Simulation summary

r²SCAN0 gives layered antiperovskite Li7O2Br3 (I4/mmm) a magnetic moment per atom of 0.00 μ_B/atom. r2SCAN gives CaEuF₄ (I4₁/amd) a formation enthalpy of -4.15 eV per atom. r²SCAN+rVV10 gives TlAgCd₂S₄ (Pc) a mean atomic volume of 25.2 Å³/atom. PBE predicts that HfTiV₄ (F-43m) has a formation enthalpy of 0.07 eV per atom. r2SCAN predicts that LuPdTe (F-43m) has a formation enthalpy of -0.88 eV per atom. PBE predicts that TaNbNi2B2 (Pmn21) has a mean atomic volume of 11.1 Å³/atom. r2SCAN predicts that Na₄NiO₄ (P4₂/nmc) has a mean atomic volume of 15.3 Å³/atom. PBEsol+DMFT at 600 K with a fixed double counting gives Y2Co3Al (P63/mmc) (double counting: fixed, kelvin: 600) a magnetic-ion contribution to the states at the poorer edge of the DMFT gap (0 if there is no gap or a wide band sets it) of 0.0 %. r2SCAN gives Mn₅Ni₆Cu₄Sb₅ (I-4) a mean atomic volume of 14.3 Å³/atom. r2SCAN gives Sr₂CaSnSe₄ (Cm) a magnetic moment per atom of 0.00 μ_B/atom. r²SCAN+rVV10 gives Fe5Nb2O12 (R3) a ρ_calc of 5.26 g/cm3 and a crystal binding energy relative to isolated atoms of 5.92 eV per atom. r2SCAN gives RbTiSe₂ (C2/c) a ρ_calc of 3.66 g/cm3 and a crystal binding energy relative to isolated atoms of 4.06 eV per atom. r²SCAN+U gives CrOF2 (Cc) (remark: the magnetic order is undecided) a largest local moment of 1.86 μB, a μ_0M_s of 0.54 T and a min(E_non-FM) − EFM of 1 meV per magnetic atom. r2SCAN gives CoNi₃Zn₂P₂ (Pm) a magnetic moment per atom of 0.06 μ_B/atom. r2SCAN predicts that EuUO3 (Pnma) has a ρ_calc of 9.22 g/cm3, an E_hull (compound itself excluded from the hull) of 16 meV/atom and a crystal binding energy relative to isolated atoms of 6.64 eV per atom. r²SCAN+U predicts that Ni₄MnO₅ (I4/m) has a largest local moment of 4.15 μB, a μ_0M_s of 0.00 T and a min(E_non-FM) − EFM of -93 meV per magnetic atom. r2SCAN predicts that Li₂Y₃CuGe₃ (Amm2) has a ρ_calc of 5.25 g/cm3, a crystal binding energy relative to isolated atoms of 4.24 eV per atom and a N(EF) of 0.055 per eV per atom. Experiment gives CaCO3 (R-3c) a density of 2.7 g/cm³ (298 K) and a cohesive energy of 2849.3 kJ/mol (298.15 K, enthalpy of atomisation at 298 K). r²SCAN+rVV10 predicts that CaCO₃ (P-1) (spin-restricted) has a ρ_calc of 2.83 g/cm3 and a crystal binding energy relative to isolated atoms of 6.16 eV per atom. PBE gives Gd2MgCu (Fm-3m) a calculated bandgap of 0.00 eV. As measured, BeF2 (quartz type, P3121) has a formation enthalpy of -1026.8 kJ/mol, or -3.5474 eV/atom (298 K). r2SCAN predicts that BeF2 (I-42d) has a formation enthalpy of -3.50 eV per atom. r²SCAN+rVV10 predicts that Li₃AlS₃ (C2/m) has a formation enthalpy of -1.44 eV per atom. PBE predicts that Nd₂O₂S (P-3m1) (remark: 4f moments left out) has a magnetic moment per atom of 0.00 μ_B/atom. HSE06 predicts that CuBeInS₃ (P6₁) has a calculated bandgap of 2.26 eV. r²SCAN+rVV10 gives Rb₂LiWCl₆ (Fm-3m) a formation enthalpy of -1.78 eV per atom.